{"compound": "Ba₂ZrTiO₆", "space_group": "No. 123", "system": "uniaxial strain ε = +3% along [001]", "method": "DFT (LDA)", "computed lowest direct bandgap [eV]": 2.187}